Computed values

Within r2SCAN+rVV10, Mg₄N₄Zr (P-1) is found to have a formation energy of -1.2 eV per atom. Zr3Ru (I-42m) (spin-orbit: if heavy) was studied in anisotropic Eliashberg theory in r2SCAN, where its T_c (anisotropic Eliashberg, r2SCAN, any SOC correction included) equals 10.0 K. Within r²SCAN, AlGe₃Nd₃ (Imm2) (remark: 4f moments left out) is found to have a total magnetic moment per atom of 0.0 μB per atom. Within r²SCAN, Fe₃GaNb₂ (P6₃/mmc) is found to have a maximum local moment m_max of 2.40 μ_B, a net magnetization of 0.00 T, a modulus of the electron spin polarization P(E_F) of 0.00 % and a magnetic energy difference ΔE = E_other − E_FM (lowest-energy other order) of -34 meV per magnetic atom. orthorhombic NiO₃Y perovskite was studied in Meep, on r2SCAN with the gap of HSE06, where its wire-grid polarizer extinction ratio at 365 nm equals 10.5 dB and its WGP transmittance at 365 nm equals 60 %. Within r²SCAN, the (0001) surface of Ti3Al (P63/mmc) is found to have a surface energy γ of 2.2 J m-2. Mo₂Nb₄W₃ (P-3m1) was studied in r2SCAN, for the best-conducting or the mean polarisation (remark: above a zero of ε1 at 3.56 eV that is too damped to count), where its lowest plasmon energy for the most conductive or the average polarisation equals 14.70 eV. Zr3NbC4 (Cmmm) (spin-orbit: if heavy) was studied in phonons alone in r2SCAN, at 300 K, where its ρ_ph(300 K) from r2SCAN with any SOC correction equals 19.91 micro-ohm cm and its electronic mean free path ℓ at room temperature from r²SCAN, with any spin–orbit coupling correction included equals 7.7 nm. Within r2SCAN+rVV10, SeTe₃Zn₄ (P-43m) is found to have a bulk modulus B_0 of 55 GPa. Within r2SCAN, with independent particles, HfScSn (P6₃/mmc) is found to have a film k at 248 nm of 2.38 and a Re(ñ) of the film at 248 nm of 2.37. Within HSE06, LuO₄Y (P3m1) is found to have an ion-clamped dielectric constant of 3.51, a lowest optical phonon frequency at Γ of 90 1/cm and a wavenumber of the highest vibrational mode at the Brillouin zone center with TO–LO splitting of 985 1/cm. GaSiO3 (P-31m) was studied in r2SCAN, quasi-harmonic to first order, where its average Grüneisen parameter at room temperature (r2SCAN) equals 0.67 and its (∂P/∂T)_V at room temperature (r2SCAN) equals 1.55 MPa/K.